## trigonal Hf₃ZrNb₂N₆ (#156)
GGA-PBEsol results
density of states within about 0.4 eV of the Fermi level: 0.377 states/eV per atom